{"formula": "Ga2Sc3InN6", "sg": "Cm", "xc": "PET-OMAD-S (machine-learned potential)", "Hill-averaged shear modulus G_H [GPa]": 115.8, "polycrystalline Young's modulus (Hill) [GPa]": 289.3, "highest Γ-point phonon frequency of the simulation cell [cm-1]": 672.6, "Voigt-Reuss-Hill Poisson ratio ν_VRH": 0.250, "longitudinal wave speed c_L in a polycrystal [km s⁻¹]": 7.599, "isotropic aggregate V_S [km s⁻¹]": 4.390}